{"compound": "bixbyite indium oxide", "space_group": "No. 206", "system": "interstitial O adjacent to interstitial O, charge +1, spin 1/2, about C1 symmetry, nucleus: In with 6 O at 2.08 to 2.23 Å, 3.13 Å from the atom with the most spin", "method": "PBEsol on HSE06 geometries", "remark": "the isotropic part lacks core polarization", "indium-115 isotropic HFC constant [MHz]": -24.2, "¹¹⁵In anisotropic HF coupling A_aniso (A∥ = A_iso + 2A_aniso) [MHz]": 1.90}